| formula | space group | system | theory | result |
|---|---|---|---|---|
| ordered Ba₀.₅Sr₀.₅Ni₃ | R3̄m, #166 | P = 4 GPa | r2SCAN | calculated band gap 0.00 eV |
| WCo₂Cu | I4/mmm, #139 | - | HSE12s | volume 11.5 Å³/atom |